C6H6CuN8O4 (P21/c, No. 14) by r2SCAN+rVV10 -> effective mass of electrons in the layer plane 49 m0, electron density-of-states effective mass 15 m0, Nc at 300 K 1.5e+21 per cm³, energy difference from the first conduction band to the next with the same spin 0.00 eV, opposite-spin CB edge relative to the overall CB minimum 1.55 eV, m*_DOS,h 18 m0
Tl4PaS4 (C2/m, No. 12) by r2SCAN+rVV10 -> effective mass of electrons in the layer plane 1.1 m0, electron density-of-states effective mass 3.3 m0, Nc at 300 K 1.5e+20 per cm³, energy difference from the first conduction band to the next with the same spin 0.06 eV, hole mass 24 m0, in-plane mh* 20 m0